Crystal; Space group; Case; measured; Theory; Result
Ag3CuNi2Sn2; Pm; -; -; GGA-PBEsol; ΔHf 0.00 eV atom⁻¹
wurtzite copper(I) iodide; P6_3mc; -; CuI (F-43m): bulk modulus = 35.5 GPa; GFN1-xTB (tight binding); compression modulus 53 GPa
AlPO4 (aluminum phosphate); P2_1; -; AlPO4 (phase not stated): formation enthalpy = -1733.8 kJ/mol (single crystal, 298 K); MACE-MPA-0 (machine-learned potential); ΔHf -2.84 eV atom⁻¹
Cu2ZnSnSe4 (CZTSe); I-42m; +1.5% biaxial strain parallel to (100); unstrained Cu2ZnSnSe4 (stannite, I-42m): a = 5.681, c = 11.34 Å (300 K), density = 5.675 g/cm³ (300 K, X-ray); GGA-PBEsol; "cell length c 11.49 Å; density ρ 5.673 g/cm³; mean nearest-neighbour distance 2.428 Å; minimum distance from Sn to its nearest neighbors 2.599 Å; maximum first-shell Sn–neighbour separation r_max 2.599 Å; strain perpendicular to the (100) plane -1.954 %"
Al3Co; Pm-3m; -; -; EAM (force field); compression modulus 101 GPa
LiCuAsCl; Pmmn; -; -; GGA-PBEsol; mean atomic volume 18.8 Å3/atom
HfZrN2; R-3m; -2.25% biaxial strain parallel to (0001); -; GGA-PBEsol; mean atomic volume 11.3 Å3/atom
VMn2Sn; Fm-3m; -; -; SevenNet-0 (machine-learned potential); compression modulus 183 GPa
NaLiSe2; P3m1; 25% unlike-species pairs, P3m1 ordering; -; GGA-PBEsol; ΔHf -0.81 eV atom⁻¹
Sn2SSe; -; nanosheet, uniaxial strain εyy = +0.8%, y in-plane and ⊥ shortest lattice vector; -; LAK; calculated direct gap Eg,dir 1.614 eV
SiWO5; Pm; -; -; GGA-PBE; average of the 5 shortest interatomic distances from the Si site 1.752 Å
MgY2NiAu; Cmmm; -; -; PET-OMat-S (machine-learned potential); mean atomic volume 22.1 Å3/atom
Ba2Ag2CSe; P-6m2; at 1.5 GPa; -; GGA-PBEsol; "a 4.329 Å; cell length c 8.746 Å; density ρ 6.801 g/cm³; mean nearest-neighbour distance 2.703 Å; minimum distance from C to its nearest neighbors 2.499 Å; maximum first-shell C–neighbour separation r_max 2.499 Å"
InGa2BN4; P3m1; at 12 GPa; -; GW (G0W0@PBEsol); calculated VBM–CBM gap 1.98 eV
Pb2HfTiO6; P4mm; +1.6% biaxial strain parallel to (110); -; MACE-MPA-0 (machine-learned potential); mean atomic volume 14.2 Å3/atom
Co2IrPd2Si5; P4mm; at 9 GPa; -; r²SCAN; mean atomic volume 11.9 Å3/atom